Calculated properties

F-43m BAs(110) on I-42d CuGaTe2(110) | r2SCAN+rVV10 with HSE06 band edges | VBM of BAs relative to CuGaTe2: 0.110 eV | CBM of BAs relative to CuGaTe2: 0.664 eV
cubic CsBr(110) deposited on hexagonal WSe2(0001) | r2SCAN+rVV10 with HSE06 band edges | VBM of CsBr relative to WSe2: -1.17 eV | CBM of CsBr relative to WSe2: 2.98 eV